A defect pair of a Sc-for-Hf substitution and a Ba-for-Hf substitution in monoclinic HfO2 was studied in HSE06 (remark: the host may rearrange around Ba_Hf–Sc_Hf(0); the host may rearrange around Ba_Hf(+1); a lower state of Ba_Hf(+1) may be missing; the host may rearrange around Sc_Hf(+1)), where its binding energy Eb (Fermi level at the host's own trapped hole's level, > 0 is attractive) equals 0.37 eV. Within r2SCAN with HSE06 band edges, an O-for-As substitution in As1 Be2 Ge2 P3 (C2) (in the growth that favours it most) (remark: further charges may be stable) is found to have a ΔEf(q = +1) with the Fermi energy at the VBM of 3.46 eV, a ΔEf(q = 0) with the Fermi energy at the VBM of 3.81 eV and a ΔEf(q = -1) with the Fermi energy at the VBM of 4.69 eV. In and Ta on each other's sites in TaPt9In2 (P4/mmm) (charge: 0) was studied in r²SCAN, where its antisite pair formation energy (nearby sites) equals 0.08 eV. Within r²SCAN, the (1-11) surface of Ge3(PO4)F3 (P1) (ending in O (out of OF) over GeOF, from the bulk band edges) is found to have a CBM depth below vacuum of 2.80 eV.